With r2SCAN, we obtain for the (10-11) surface of NbCo6Ge6 (P6/mmm) (11.2 Å film) a density of states within about 0.2 eV of the Fermi energy of 0.635 states/eV per atom.

Calculations on the (010) surface of VMoGe4 (P21/m, #11) (6.9 Å film) with r2SCAN yield a density of states within about 0.2 eV of the Fermi energy of 0.649 states/eV per atom.

With r²SCAN+D3(BJ), we obtain for TiPtSe3Te (Pm) a density of states within about 0.2 eV of the Fermi energy of 0.117 states/eV per atom.

Calculations on the (11-20) surface of Bh CoPt (8.0 Å film) with PBEsol yield a density of states within about 0.2 eV of the Fermi energy of 1.337 states/eV per atom, a spin polarization near the Fermi level of -74.40 % and a largest single-site spin moment (m_max) of 2.036 Bohr magnetons.

With PBE, we obtain for the (11-20) surface of AgCuAl2 (P-6m2, #187) (8.5 Å film) a density of states within about 0.2 eV of the Fermi energy of 0.352 states/eV per atom.

Calculations on the (110) surface of RuFe (Pm-3m) (6.3 Å film) with PBE yield a density of states within about 0.2 eV of the Fermi energy of 1.405 states/eV per atom, a spin polarization near the Fermi level of 8.59 % and a largest single-site spin moment (m_max) of 2.848 Bohr magnetons.

With LDA, we obtain for the (001) surface of MnFe2Ni3 (P2/m, #10) (6.1 Å film) a density of states within about 0.2 eV of the Fermi energy of 1.287 states/eV per atom, a spin polarization near the Fermi level of -30.34 % and a largest single-site spin moment (m_max) of 2.823 Bohr magnetons.

Calculations on the (101) surface of CaFe2P2 (I4/mmm, #139) (10.7 Å film) with vdW-DF (remark: doubtful) yield a density of states within about 0.2 eV of the Fermi energy of 0.842 states/eV per atom.

Calculations on the (110) surface of NiRhCuAl (Pmm2, #25) (6.4 Å film) with PBEsol yield a density of states within about 0.2 eV of the Fermi energy of 0.879 states/eV per atom.

Calculations on the (110) surface of WGeSi (I4mm, #107) (11.6 Å film) with revPBE yield a density of states within about 0.2 eV of the Fermi energy of 0.621 states/eV per atom.

With WC, we obtain for LaPtGe (I41md, #109) a density of states within about 0.2 eV of the Fermi energy of 0.638 states/eV per atom.

Calculations on a (110) film of Fe (about 14 Å thick, with Cu for the outermost Fe) with LDA yield a density of states within about 0.2 eV of the Fermi energy of 1.046 states/eV per atom, a spin polarization near the Fermi level of 6.97 % and a largest single-site spin moment (m_max) of 2.171 Bohr magnetons.

Calculations on the (110) surface of MgAg2Cd (Fm-3m, #225) (7.0 Å film) with PBEsol (remark: doubtful) yield a density of states within about 0.2 eV of the Fermi energy of 0.433 states/eV per atom.

With PBEsol, we obtain for PtNiGeSi (Pmc21) a density of states within about 0.2 eV of the Fermi energy of 0.239 states/eV per atom.

With PBEsol, we obtain for Fe2CoNi (Pmmm, #47) a density of states within about 0.2 eV of the Fermi energy of 1.005 states/eV per atom, a Fermi velocity averaged over the Fermi surface of 2.928 10⁵ m/s, a spin polarization near the Fermi level of -66.89 % and a largest single-site spin moment (m_max) of 2.614 Bohr magnetons.

With PBE, we obtain for Li2MnCoAs2 (P-4m2, #115) (remark: doubtful) a density of states within about 0.2 eV of the Fermi energy of 0.580 states/eV per atom, a spin polarization near the Fermi level of 0.56 % and a largest single-site spin moment (m_max) of 2.507 Bohr magnetons.

With LDA, we obtain for the (110) surface of rock-salt InN (Fm-3m, #225) (10.0 Å film) a density of states within about 0.2 eV of the Fermi energy of 0.161 states/eV per atom.

With r2SCAN, we obtain for the (100) surface of tetragonal YC2 (I4/mmm, #139) (7.2 Å film) a density of states within about 0.2 eV of the Fermi energy of 0.302 states/eV per atom.

With PBEsol, we obtain for the (010) surface of AuAg (Pmmn) (6.1 Å film) a density of states within about 0.2 eV of the Fermi energy of 0.352 states/eV per atom.

With PBEsol, we obtain for the (11-20) surface of TaC (P63/mmc, #194) (7.4 Å film) a density of states within about 0.2 eV of the Fermi energy of 0.553 states/eV per atom.

Calculations on tetragonal CrB with r²SCAN+rVV10 yield a density of states within about 0.2 eV of the Fermi energy of 0.480 states/eV per atom.

With r2SCAN, we obtain for the (010) surface of TiPtNiAl3 (Amm2) (3.9 Å film) a density of states within about 0.2 eV of the Fermi energy of 0.685 states/eV per atom.

With PBE+D3(BJ), we obtain for a two-dimensional crystal of HfTaSe4 (P2/m, #10) (1 layer) a density of states within about 0.2 eV of the Fermi energy of 0.387 states/eV per atom.

Calculations on a two-dimensional crystal of 2H-NbS2 (4 layers) with r2SCAN yield a density of states within about 0.2 eV of the Fermi energy of 0.838 states/eV per atom.